Computed values

[HSE06] corundum-type Ga2O3, Cd_Ga center (remark: this charge state isn't settled): distance between Cd and its nearest neighbor O in the +3 charge state = 2.09 Å, magnitude of the Cd displacement from its lattice site for defect charge +3 = 0.57 Å, distance between Cd and its nearest neighbor O in the +1 charge state = 2.07 Å, magnitude of the Cd displacement from its lattice site for defect charge +1 = 0.01 Å, distance between Cd and its nearest neighbor O in the -1 charge state = 2.08 Å, magnitude of the Cd displacement from its lattice site for defect charge -1 = 0.23 Å